First-principles data

ZrO2:Ca (Pca2₁, 6.25% cation-site substitution, 3.12% of O sites vacant for charge balance), ε = 0% (biaxial), (001) film, Zr30Ca2O62 SQS supercell, uniform P reversal, oxygen moving across the cation planes via a Pbcm structure by r2SCAN+rVV10 (remark: the polar phase is strongly distorted) => mean travel of the anions relative to the cations 0.872 Å, effective charge of an anion over its travel -1.97 e
ZrO2 (polar orthorhombic, No. 29) doped with Sc on 6.25% of cation sites and Cl on 3.12% of anion sites, no applied stress, Zr30Sc2O62Cl2 quasirandom supercell (one configuration), homogeneous reversal via polar-spacer layer interchange by r2SCAN+rVV10 => mean travel of the anions relative to the cations 0.488 Å, effective charge of an anion over its travel -1.91 e
wurtzite AlN with Mg on 8.33% of the cation sites and Ge on 8.33% of the cation sites, stress-free, one quasi-random Al40Mg4Ge4N48 cell, uniform polarization reversal through the layered hexagonal structure by r2SCAN+rVV10 => mean travel of the anions relative to the cations 1.188 Å, effective charge of an anion over its travel -2.99 e
polar orthorhombic (Pca21) HfO2 with Al on 3.12% of the cation sites and V on 3.12% of the cation sites, stress-free, one quasi-random Hf30AlVO64 cell, uniform polarization reversal with oxygen crossing the cation planes, through Pbcm by r2SCAN+rVV10 => mean travel of the anions relative to the cations 0.753 Å, effective charge of an anion over its travel -2.04 e
Y- and W-codoped o-HfO2 (Pca2₁), Y at 6.25% and W at 3.12% of the cation sublattice, no applied stress, one quasirandom Hf29Y2WO64 supercell, single-domain homogeneous reversal, Pbcm-mediated, O crossing from one side of the cation planes to the other by r2SCAN+rVV10 => mean travel of the anions relative to the cations 0.695 Å, effective charge of an anion over its travel -2.04 e
wurtzite AlN with Mg on 16.7% of the cation sites and Si on 16.7% of the cation sites, (0001) film at 0% biaxial strain, one quasi-random Al32Mg8Si8N48 cell, uniform polarization reversal through the layered hexagonal structure by r2SCAN+rVV10 => mean travel of the anions relative to the cations 1.176 Å, effective charge of an anion over its travel -2.99 e
Ce-alloyed polar Pca2₁ Hf0.5Zr0.5O2 with Ce on 12.5% of cation sites, (001) film, -2% biaxial strain, Hf14Zr14Ce4O64 SQS cell, homogeneous polarization switching via the tetragonal phase by r2SCAN+rVV10 => mean travel of the anions relative to the cations 0.556 Å, effective charge of an anion over its travel -2.02 e
ferroelectric orthorhombic (Pca2_1) ZrO2 with 3.12% uncompensated oxygen vacancies (per O site), (111) film, +2% biaxial, Zr32O62 cell, uniform reversal (polar and spacer layers interchange) by r2SCAN+rVV10 => mean travel of the anions relative to the cations 0.537 Å, effective charge of an anion over its travel -2.02 e
polar orthorhombic (Pca21) HfO2 with Sr on 3.12% of the cation sites and W on 3.12% of the cation sites, stress-free, one quasi-random Hf30SrWO64 cell, uniform polarization reversal with the polar and spacer layers swapping roles by r2SCAN+rVV10 => mean travel of the anions relative to the cations 0.568 Å, effective charge of an anion over its travel -1.95 e